First-principles data

M05 run on ZrS3 [P2_1/m], Ag-for-Zr substitution (Ag_Zr), sublattice concentration 1/8 finished: calculated highest occupied to lowest unoccupied eigenvalue gap = 1.140 eV, cell spin magnetic moment = 1 μB, highest spin moment of any atom = 0.227 μB